{"compound": "rock-salt calcium telluride", "space_group": "Fm3̄m, No. 225", "method": "PBE0, of the electrons alone, at long wavelengths", "birefringence magnitude": 0.000, "real part of the refractive index": 2.385}
{"compound": "CdCu₂O₄", "space_group": "I4₁/a, No. 88", "method": "r²SCANh", "computed smallest direct band-gap energy E_g,dir [eV]": 1.43, "calculated density [g/cc]": 6.82, "decomposition energy ΔE_d (compound minus competing phases) [meV/atom]": 2}